First-principles data

MS-PBEl predicts that rhombohedral Sr3RuSe6 in R-3c, no. 167 (remark: doubtful: the average over energy may be far from the value at the Fermi level itself, and can even change the other way) has an electronic density of states near the Fermi level (within about 0.4 eV) of 0.593 states/eV per atom. r²SCANh gives rhombohedral CsRbSn2O3 in R-3m, no. 166 (+2.4% shear strain between [1-100] and [0001]) a calculated Eg^dir of 1.909 eV. optB86b-vdW predicts that Ag5Sn in Amm2 has a calculated energy gap of 0.00 eV. MACE-MPA-0 (machine-learned potential) gives hexagonal MnGa2Al6 in P-62m, no. 189 a Voigt–Reuss–Hill shear modulus of 23.23 GPa, an isotropic Young's modulus in the Voigt–Reuss–Hill (VRH) scheme of 63.42 GPa, a C11 of 120.5 GPa, a C12 of 73.32 GPa, a C13 of 62.24 GPa and a C33 of 86.05 GPa.